First-principles data

[SOGGA] TiCuRhGa (F-43m): volume = 13.5 Å³/atom
[HSE06] Fr2LaInI6 (Fm-3m) (remark: without LO-TO splitting): highest zone-center phonon = 129 cm-1
[PBEsol] tetragonal LiCo₂P₂ (I4/mmm, #139): elastic constant C33 = 276.8 GPa, elastic constant C44 = 53.82 GPa, Poisson's ratio (Hill average) = 0.290, longitudinal speed of sound in a polycrystal = 6.945 km/s, transverse speed of sound in a polycrystal = 3.778 km/s, elastic Debye temperature = 545.9 K
[SevenNet-0 (machine-learned potential)] tetragonal ScAuAg₂ (P4mm, #99) (remark: without LO-TO splitting): highest zone-center phonon = 197 cm-1
[r²SCAN] cubic Fr₂NaGaF₆ (Fm3̄m, #225): mean electronic relative permittivity = 2.369, long-wavelength refractive index (mean over directions) = 1.539, birefringence (extraordinary less ordinary index) = 0.000
[HSE06] orthorhombic ZnSnO₃ (Amm2, #38): formation energy = -1.39 eV/atom
[LDA] Sb3Se2 (R-3m), -3.6% biaxial strain in the (0001) plane (remark: doubtful): energy relative to the unstrained cell = 14.44 meV/atom
[PBEsol] trigonal TiNbSi₃C₅ (P3m1, #156): bulk modulus = 198 GPa
[r²SCAN] hexagonal CaZnOSe (P6₃mc, #186): lowest optical phonon at the zone centre (negative if imaginary) = 56.04 cm⁻¹
[r²SCAN] monoclinic ordered Y₂Hf₀.₅Zr₀.₅Zn₃ (C2/m, #12) (remark: without LO-TO splitting): highest zone-center phonon = 188 cm-1
[LDA] B2CSe (I-42d): formation energy = 0.04 eV/atom
[LDA] tetragonal ordered Mg₀.₅Cd₀.₂₅Zn₀.₂₅O (P4mm, #99), biaxially strained by -3% in the (001) plane: theoretical smallest direct gap = 1.532 eV
[r²SCAN] tetragonal NbNiSi (I4/mmm, #139): density of states within about 0.2 eV of the Fermi level = 0.647 states/eV per atom, Drude plasma energy (mean over directions) = 3.410 eV, Drude plasma energy (in the basal plane) = 3.086 eV, Drude plasma energy (along c) = 3.979 eV, resistivity times mean free path, ρλ (mean over directions) = 14.58 10⁻¹⁶ Ω m², resistivity times mean free path, ρλ (in the basal plane) = 18.23 10⁻¹⁶ Ω m²
[HSE06] cubic FeCo₂Pb (Fm3̄m, #225), lattice fixed to that of FeCo₂Ge: magnetic moment = 1.50 μB/atom
[mBEEF] TiS (P-6m2): density of states within about 0.4 eV of the Fermi level = 0.272 states/eV per atom
[HSE06] cubic Hf₃TaO (Pm3̄m, #221), [110] axis strained uniaxially by +3% (remark: without LO-TO splitting): highest zone-center phonon = 505 cm-1